DFT results

Compound & Symmetry & System & Method & Result & experiment \\
\hline
SnSiGe$_{2}$ & No. 156 & +1.5% strain applied along the [1-100] axis & r²SCAN & lattice constant a 4.173 Å; lattice parameter c 20.20 Å; volumetric mass density 4.821 g cm⁻³; nearest-neighbor distance averaged over all atoms 2.476 Å; minimum first-shell distance around Sn 2.585 Å; maximum first-shell bond length around tin 2.655 Å & - \\
ZrSe$_{2}$I$_{2}$ & No. 12 & +2% isotropic strain within the (001) plane & r2SCAN+D3(BJ) & lattice constant a 7.443 Å; unit cell dimension b 13.03 Å; lattice parameter c 7.449 Å; volumetric mass density 4.953 g cm⁻³; nearest-neighbor distance averaged over all atoms 2.671 Å; minimum first-shell distance around Zr 2.747 Å & - \\
MgCd$_{4}$Se$_{2}$Te$_{3}$ & No. 160 & external pressure of 6 GPa & HSE06 & lattice constant a 4.345 Å; lattice parameter c 53.22 Å; volumetric mass density 5.810 g cm⁻³; nearest-neighbor distance averaged over all atoms 2.638 Å; minimum first-shell distance around Se 2.571 Å; maximum first-shell bond length around selenium 2.613 Å & - \\
1T-hafnium disulfide & - & - & r2SCAN+D3(BJ) & lattice constant a 3.630 Å; lattice parameter c 5.878 Å; volumetric mass density 6.008 g cm⁻³; nearest-neighbor distance averaged over all atoms 2.540 Å; average distance between Hf and its 6 nearest neighbours 2.540 Å & a = 3.622, c = 5.88 Å (C6), density = 6.03 g/cm³ (hexagonal, theoretical density) \\
PdCu$_{4}$ & No. 87 & - & r²SCAN & lattice constant a 5.763 Å; lattice parameter c 3.674 Å; volumetric mass density 9.814 g cm⁻³; nearest-neighbor distance averaged over all atoms 2.529 Å; minimum first-shell distance around Pd 2.590 Å; maximum first-shell bond length around palladium 2.598 Å & - \\
CaPdAg$_{4}$ & No. 216 & -1% isotropic strain within the (111) plane & r²SCAN & lattice constant a 7.697 Å; volumetric mass density 8.421 g cm⁻³; nearest-neighbor distance averaged over all atoms 2.860 Å; minimum first-shell distance around Ca 3.171 Å; maximum first-shell bond length around calcium 3.373 Å; relative change in the (111) interplanar spacing 0.937 % & - \\
TiMoSi$_{3}$C$_{5}$ & No. 156 & +2% isotropic strain within the (0001) plane & r²SCAN & lattice constant a 3.197 Å; lattice parameter c 13.28 Å; volumetric mass density 4.072 g cm⁻³; nearest-neighbor distance averaged over all atoms 1.932 Å; minimum first-shell distance around C 1.888 Å; maximum first-shell bond length around carbon 2.112 Å & - \\
YLu3Zr2P6 & Amm2 & -1.5% biaxial strain in the (010) plane & r²SCAN & lattice constant a 5.374 Å; unit cell dimension b 5.476 Å; lattice parameter c 16.10 Å; volumetric mass density 6.885 g cm⁻³; nearest-neighbor distance averaged over all atoms 2.655 Å; minimum first-shell distance around Lu 2.662 Å & - \\